Calculated properties

## dilanthanum tricarbide (La2C3) [I-43d], (332) surface
r2SCAN meta-GGA results
γ_surf: 0.98 J/m²

## Ir3SbTe2 [P-3m1]
r2SCAN+D4 results
shear modulus of elasticity: 21 GPa
Young's modulus (Y): 60 GPa

## W2Si3As3TeS3 [P-6]
r2SCAN+rVV10 results
mean atomic volume: 22.1 Å3/atom

## LaNiSi [I4_1md]
r2SCAN meta-GGA results
net magnetization: 0.00 μB per atom

## NbW3 [Pm-3n], (110) surface
r2SCAN meta-GGA results
γ_surf: 3.02 J/m²

## Cs3WO3N [P2_13]
HSE06 hybrid DFT results
calculated band-gap energy: 4.43 eV

## copper(I) borate (Cu3BO3) [R-3c]
r2SCAN+U results
mass density: 5.03 g/cm³
energy relative to competing phases: 59 meV/atom

## RaSc2O4 [C2/c]
TASK results
calculated energy difference ΔEg between the smallest direct and fundamental band gaps in TASK: 0.00 eV

## Ir2Te5 [P-1]
r2SCAN+rVV10 results
bulk modulus: 82 GPa

## CuBe2BS4 [I-42m], temperature: 300
Boltzmann equation in r2SCAN+rVV10 results
mean phonon thermal conductivity κph at 300 K calculated using r2SCAN with van der Waals corrections: 23.6 W m⁻¹ K⁻¹
minimum over directions of the lattice thermal conductivity κl at 300 K from r2SCAN Boltzmann transport: 23.05 W m⁻¹ K⁻¹
max/min LTC anisotropy at 300 K (DFT-r2SCAN + BTE): 1.07
mean relative phonon linewidth at 300 K (BTE, r2SCAN): 0.78 %
off-diagonal fraction κOD/κL at 300 K (BTE, r2SCAN): 0.76 %

## Li2Ta3S6 [P6_3/mcm]
r2SCAN meta-GGA results
logarithmic average phonon frequency ω_log: 17.8 meV
intrinsic London penetration depth calculated with r²SCAN: 94 nm
ξ0 (clean limit, r2SCAN): 694 nm
r2SCAN-calculated λ × mean-squared phonon energy: 225 meV²

## LaPdSi3 [I4mm], (110) surface
r2SCAN meta-GGA results
electron work function: 3.93 eV

## ScZr2N3 [P-3m1]
DFT (PBEsol) results
logarithmic average phonon frequency ω_log: 34.9 meV
λL (clean limit): 40 nm
superconducting coherence length in the clean limit: 152 nm
superconducting gap variation over the Fermi surface: 44 %
λep⟨(ħω)²⟩: 1073 meV²

## PSe [P2_1/c], (10-1) surface
r2SCAN+rVV10 results
γ_surf: 0.14 J/m²

## Ni2(SeO3)F2 [Pnma], temperature: 300
HSE06 hybrid DFT results
remark: without scattering by spins
lattice thermal conductivity (LTC) along the highest-LTC direction, HSE06-BTE, 300 K: 7.71 W m⁻¹ K⁻¹
direction-averaged LTC in the isotopically pure limit at 300 K (phonon BTE at the HSE06 level): 6.31 W m⁻¹ K⁻¹
lattice thermal conductivity κa at 300 K (Boltzmann transport, HSE06 hybrid functional): 5.70 W m⁻¹ K⁻¹
b-axis lattice thermal conductivity at 300 K (HSE06, phonon BTE): 7.71 W m⁻¹ K⁻¹
κL,c (300 K, BTE, HSE06): 5.25 W m⁻¹ K⁻¹

## AlB2-type BaGa2
r2SCAN meta-GGA results
calculated band-gap energy: 0.00 eV

## Sc4Pt4Sb3Te [P-43m], (100) surface
r2SCAN meta-GGA results
γ_surf: 1.15 J/m²

## bismuth disulfide (BiS2) [C2/m]
r2SCAN+rVV10 results
mass density: 6.29 g/cm³
energy relative to competing phases: 10 meV/atom
E_coh per atom: 3.24 eV atom⁻¹

## Tm2NiGe6 [Cmce]
r2SCAN meta-GGA results
root-mean-square Fermi speed ⟨v_F²⟩^(1/2): 4.24 10⁵ m/s
intermediate-to-minimum plasma frequency ratio: 1.7

## CsZnVO4·H2O [P1]
DD-RSH-CAM with spin-orbit coupling results
calculated band-gap energy: 7.63 eV

## LiRaN [Pnma]
r2SCAN+rVV10 results
net magnetization: 0.00 μB per atom

## hafnium indium carbide MAX phase [P6_3/mmc], spin-orbit: if heavy
the Boltzmann equation for a metal (on r2SCAN's electron-phonon coupling, with PBEsol's spin-orbit correction) results
phonon-limited electrical resistivity at 300 K (r2SCAN, including any spin-orbit correction): 13.03 uOhm cm
electrical resistivity due to phonon scattering at 300 K in the direction of highest conductivity (r²SCAN plus any spin-orbit coupling correction): 9.42 uOhm cm
resistivity anisotropy ρ_max/ρ_min (r2SCAN, with any spin-orbit correction): 5.90
electron MFP at 300 K (r²SCAN, incl. SOC correction if any): 16.1 nm
Drude transport lifetime τtr at T = 300 K: 22.2 fs
r2SCAN square-wire resistivity ρ (w = 8 nm, T = 300 K, any SOC correction included): 18.6 uOhm cm

## CaNd2B15H2 [I4/mmm]
r2SCAN meta-GGA results
spectral width of the transparent region above the lowest plasmon frequency: 0.54 eV
spectral width of the hyperbolic region: 0.35 eV
C* (CIE L*C*h): 22
CIELAB lightness: 42
a* (redness/greenness): -5
CIELAB yellow-blue coordinate b*: -22

## ZnBe4Te5 [R3m], temperature: 300
Boltzmann equation in r2SCAN results
average κL (r2SCAN, 300 K): 26.2 W m⁻¹ K⁻¹
minimum over directions of the lattice thermal conductivity κl at 300 K from r2SCAN Boltzmann transport: 15.59 W m⁻¹ K⁻¹
max/min LTC anisotropy at 300 K (DFT-r2SCAN + BTE): 2.02
mean relative phonon linewidth at 300 K (BTE, r2SCAN): 0.45 %
off-diagonal fraction κOD/κL at 300 K (BTE, r2SCAN): 0.39 %